Crystal	Symmetry	Case	Theory	Remark	Result
Pt4GeSi	C2/m	at 1.5 GPa	PET-OMat-S (machine-learned potential)	-	volume 16.3 Å³/atom
MgZnO$_{2}$	Cm, no. 8	under biaxial strain of +1% in the (100) plane	r2SCAN meta-GGA	-	cell parameter a 21.13 Å; b-axis length 3.297 Å; lattice constant c 5.669 Å; D$_{calc}$ 4.244 g/cm³; mean nearest-neighbor separation 1.973 Å; shortest Zn nearest-neighbour distance 1.971 Å
K$_{2}$NaMnF$_{6}$	I4/mmm, no. 139	under biaxial strain of -1.2% in the (001) plane	MACE-MPA-0 (machine-learned potential)	-	volume 15.2 Å³/atom
SnSi7C8	Pm	-	DFT (PBEsol)	-	calculated smallest direct gap 1.520 eV
zirconium oxide sulfide	F$\bar{4}$3m, no. 216	-	DFT (PBEsol)	-	directionally averaged hole effective mass (harmonic mean) 0.571 m₀
MnO	I-4m2	on the lattice of CoO	DFT (PBEsol)	doubtful	DOS within ~0.4 eV of E$_{F}$ 0.092 states/eV per atom
Ge$_{3}$Si$_{3}$N$_{8}$	R3, no. 146	(0001) in-plane biaxial strain of +1%, no out-of-plane cell relaxation	DFT (PBE)	-	average electron effective mass 0.32 m₀
Cu$_{2}$STe	P3m1, no. 156	-	DFT-LDA	-	calculated bandgap 0.00 eV
YSc3Al3N7	R3m	-	PET-OMAD-S (machine-learned potential)	-	min. optical phonon freq. at Γ (imag. as negative) 81.46 cm^-1
CaSnO$_{2}$Se	Amm2, no. 38	under 10 GPa pressure	WC	-	volume 15.9 Å³/atom
lead diselenite	P2$_{1}$/c, no. 14	uniaxial strain ε = -1.5% along [010]	DFT (PBEsol)	-	directionally averaged hole effective mass (harmonic mean) 1.470 m₀; strain energy E$_{s}$ 1.014 meV atom⁻¹; σ (uniaxial, tension positive) -1.165 GPa
CdSnO3	C2/m	-3% biaxial strain in the (001) plane	r2SCAN meta-GGA	-	⟨σ$_{∥}$⟩ (tension positive) -4.976 GPa